Simulation summary

* α-ZrSi (Pnma): r²SCAN elongation of the crystal's equilibrium form 1.13, flatness of the crystal's equilibrium form 1.05, area fraction of the dominant facet family in the Wulff shape 35 %, average surface energy of the equilibrium crystal shape 1.77 J/m², ΔEf (5 nm particle) -0.726 eV per atom, Wulff shape sphericity Ψ 0.92
* Hf2TiSn2C2 (R-3m, no. 166): r²SCAN magnetic moment per atom 0.00 μB per atom
* Pt12In12Ge16H (P4/mmm), no spin: r²SCAN average volume per atom 18.8 Å³ per atom
* Nb3AlC2 (P63/mmc), neutral C vacancy: r²SCAN net magnetic moment of the vacancy supercell relative to the pristine supercell 0.00 μ_B
* Ti3Cu4Sn4 (P-43m, no. 215): r²SCAN average volume per atom 19.4 Å³ per atom
* (0001) Hf2Zr5B4N4 surface (R-3m, no. 166): PBEsol E_surf 2.53 J/m²
* Cs2CeCuF6 (Fm-3m, no. 225): r²SCAN+U (remark: the magnetic order is undecided) max. atomic moment 0.94 μ_B, Js 0.06 T, energy by which FM order is favored over the best competing order 0.0 meV per magnetic atom
* LiCa2InSi2 (Pnma, no. 62): r²SCAN magnetic moment per atom 0.00 μB per atom